{"formula": "hydroxylated MgO(111), with 13.1 bridging OH per nm²", "case": "Mg atom (bonded to 3 O of the surface) of the adsorbed product of the step O-H* + O-Mg(C5H5)* → (O)2Mg* + CpH (earlier: MgCp2 binds at O-H and loses Cp as CpH), coverage 1.09 per nm²", "xc": "PBEsol ΔSCF on r2SCAN+rVV10 geometries", "remark": "not checked against measurements; the product may have lower forms", "core-level Mg 2p3/2 binding-energy shift (relative to Mg bonded to 10 C in gaseous MgCp2) [eV]": -3.48}